First-principles data

compound & space group & system & functional & result \\
\hline
YZrCoNiAl & Pmm2, #25 & - & MACE-MPA-0 (machine-learned potential) & volume 17 Å³ per atom \\
PdSnSe$_4$ & C2/m, #12 & point defect v$_{Se}^{0}$ (next to 1 Pd and 2 Sn), 36-atom supercell, elemental reference states & rVV10 & defect formation energy 1.3 eV \\